Computed values

According to r²SCAN+rVV10, BMe3 adsorbed on α-quartz SiO2(0001) with 9.7 geminal silanols per nm² (not dissociated, surface concentration 0.70E14 cm-2) has a shortest nonbonded B···O distance between adsorbate B and surface O of 2.44 angstrom.